1. ZnNiGeO<sub>4</sub> (Imma): r²SCAN+U bulk modulus B 189 GPa